polar Pca2_1 Hf0.5Zr0.5O2(001) slab between the (110) faces of two tungsten electrodes shorted together, 8 cation planes thick, ordered alloy, bcc W strained to fit the film, abrupt single-domain model, polarization counted from cubic fluorite, with 1/2 O added and 1/2 H added for each outermost cation at its top interface, polarized toward the top interface by r2SCAN+rVV10 (remark: not checked against measurements) -> out-of-plane electric field E_film (negative if opposed to the polarization P) 0.9 MV/cm
polar Pca2_1 Hf0.5Zr0.5O2(001) slab between the (110) faces of two molybdenum electrodes shorted together, 8 cation planes thick, ordered alloy, bcc Mo strained to fit the film, single domain, polarization counted from cubic fluorite, with In in place of all the outermost cations and 1/2 O removed for each outermost cation at its top interface, polarized away from the top interface by RPBE on r2SCAN+rVV10 geometries (remark: not checked against measurements; an interface reacted) -> out-of-plane electric field E_film (negative if opposed to the polarization P) -10.1 MV/cm